DFT results

Formula; Space group; Case; Functional; Remark; Total energy with respect to the Cm configuration with 14% unlike-atom pairs [meV per atom]
Pb2Sn2HgS5; Cm; Cm order with 62% unlike pairs; HSE06 hybrid DFT; doubtful: it includes the strain energy of another functional's geometry; -3.681